Calculated properties

Q: What does r²SCAN give for a Zn atom (bonded to 5 O; 3.54 Å from the defect) at an O vacancy with one H 2.7 Å away (charge -1; as H on metal; the missing O was bonded to 1 In and 3 Zn; the metals nearest to the vacant site are In at 1.4 Å, Zn at 2.2 Å, Zn at 2.4 Å, Zn at 3.0 Å and In at 3.2 Å) in amorphous-phase InGaZnO$_4$ (remark: such values missed their lab check; a learned potential made the glass; metals trap two of the electrons, and in HSE06 such forms are almost never as stable as charge +1; includes a lasting rearrangement of the glass; the sign means little, as η is near 1)?
A: The quadrupole coupling C_Q of ⁶⁷Zn is -7.9 MHz and the field-gradient asymmetry η is 0.96.

Task: estimate the RPBE//rev-vdW-DF2 result for the reaction W(CH3)* → W* + CH3* on Si-terminated tetragonal WSi2(112) precovered with 14.5 Si per nm² (1.24 nm² surface supercell) (remark: the surface itself rearranges; the search may have missed a lower arrangement of the layer).
Answer: activation barrier from the adsorbed reactant 0.85 eV

Task: estimate the PBE0-D3(BJ)/SMD//B3LYP-D4 result for Si–O bond cleavage in Si(OH)$_3$-OSi(OH)$_2$F (a cluster model of SiO$_2$) by HF together with H$_3$O⁺ in aqueous solution (3 more waters included explicitly, 1 mol dm⁻³ etchant with its components already associated, proceeds associatively) (remark: this method missed its lab check).
Answer: Gibbs energy of the reactant complex relative to the separated reactants (25 °C) 20.5 kJ/mol, Gibbs energy of the first transition state relative to the separated reactants (Si-F forms and 2 H transfers, 25 °C) 60.0 kJ/mol, Gibbs energy of the first intermediate relative to the separated reactants (adduct, 25 °C) 29.2 kJ/mol, Gibbs energy of the second intermediate relative to the separated reactants (adduct, 25 °C) 51.1 kJ/mol and Gibbs energy of the product complex relative to the separated reactants (25 °C) 13.9 kJ/mol

Task: estimate the rev-vdW-DF2 result for an ordered monolayer of the carboxylic acid C8H8O2 (R-COOH → RCOO* + H*, R = benzyl, H* on a surface anion) on clean GaN(10$\bar{1}$0) surface (remark: not checked against measurements; a small difference, which magnifies errors).
Answer: reaction energy per added molecule (on going from 2.43 to 3.04 per nm², negative if favourable) -3.7 eV and reaction energy per added molecule (on going from 3.04 to 4.06 per nm², negative if favourable) -2.4 eV

Task: estimate the rev-vdW-DF2 result for the band of the rock of CH3 bonded to Al and Ru (the higher in wavenumber of 2 such; one mode per cell) at the reacting site after the step AlMe3 → AlMe2* + Me* on Ru(0001), with a quarter layer of O in hcp hollows (2×2) (1.0 nm² supercell) (remark: not checked against measurements; the product may have lower forms).
Answer: infrared intensity (per cell, field normal to the surface) 0.1 km/mol

Task: estimate the r²SCAN result for polar orthorhombic (Pca21) HfO2 with Nd on 6.25% of the cation sites and compensating vacancies on 1.56% of the O sites ((001) film at 0% biaxial strain, one quasi-random Hf30Nd2O63 cell, single domain, axis 1 the long one and 3 along the polarization as counted from fluorite) (remark: not checked against measurements).
Answer: elastic constant C44 90 GPa, elastic constant C55 79 GPa and elastic constant C66 117 GPa

Q: What does HSE06 give for an O dangling bond (backed by one Ge) near the interface of GeO2 on Ge(110) (1.6 Å into the amorphous GeO2 from interface 1) (remark: one site in one model; the defect moves or rebonds away from this site; its rebonding leaves an atom further out short of a bond; this method missed its lab check)?
A: The isotropic Ge-73 hyperfine coupling of the atom with the most spin (charge state 0) is -121.4 MHz.

Task: estimate the LAK on r²SCAN geometries result for a Zn atom (bonded to 4 O at 1.92 to 2.03 Å) in amorphous phase of In-Ga-Zn-O with 2:1:3 cation stoichiometry (defect-free quenched configuration #7) (remark: such values missed their lab check; a learned potential made the glass).
Answer: quadrupole coupling C_Q of ⁶⁷Zn 24.4 MHz

Task: estimate the HISS result for a Ga dangling bond with three N back-bonds plus an added H atom near the interface between HfO$_2$ and GaN(0001) (0.7 Å into the GaN from its (0001) gallium-face interface with HfO$_2$ (interface 1)) (remark: one site in one model; a lower structure may be missing; not checked against measurements).
Answer: binding energy (positive if bound) relative to a free H atom (Fermi level at mid-gap of GaN) 2.27 eV and binding energy (positive if bound) relative to a free H atom (Fermi level at the CBM of GaN) 3.38 eV

Task: estimate the PBE0-D3(BJ)/SMD//B3LYP-D4 result for Si–N bond cleavage by H$_3$PO$_4$ together with H$_3$O⁺ in the silicon nitride cluster model SiF$_3$-NHSiH$_3$ in aqueous solution (3 more waters included explicitly, 1 mol dm⁻³ etchant with its components already associated, proceeds associatively) (remark: this method missed its lab check).
Answer: Gibbs energy of the reactant complex relative to the separated reactants (25 °C) 38.5 kJ/mol, Gibbs energy of the first intermediate relative to the separated reactants (adduct, 25 °C) 25.2 kJ/mol, Gibbs energy of the second transition state relative to the separated reactants (H transfer, 25 °C) 35.2 kJ/mol, Gibbs energy of the second intermediate relative to the separated reactants (adduct, 25 °C) -5.4 kJ/mol, Gibbs energy of the third transition state relative to the separated reactants (Si-O forms and H transfer, 25 °C) 9.2 kJ/mol and Gibbs energy of the third intermediate relative to the separated reactants (adduct, 25 °C) -24.7 kJ/mol

Task: estimate the harmonic transition-state theory on RPBE//rev-vdW-DF2 result for the dissociation of adsorbed Al(C$_2$H$_5$)$_3$ into adsorbed Al(C$_2$H$_5$)$_2$ and C$_2$H$_5$ on the Al/Sc-terminated Al$_3$Sc(111) surface already bearing 5.2 C$_2$H$_5$ per nm² (1.16 nm² surface supercell) (remark: the layer rearranges into a higher form than its reference, and a lower one may exist; may be too fast, as any rise to the separated fragments isn't counted; the reactant is unbound in this method, so this means little).
Answer: log10 of the forward rate constant in s⁻¹ (200 °C) -28.6, log10 of the forward rate constant in s⁻¹ (300 °C) -21.9 and log10 of the forward rate constant in s⁻¹ (400 °C) -17.3

Task: estimate the optB86b-vdW result for monolayer H-MoTe$_2$ on a polar CuBiP$_2$S$_6$ monolayer (√3×√3 on 1×1 cells, rotated by 30°, the polar layer strained to fit, the polar layer's dipole away from H-MoTe2, which lies on its side without the Cu) (remark: not checked against measurements).
Answer: valence band maximum relative to the vacuum above -5.037 eV and conduction band minimum relative to the vacuum above -4.134 eV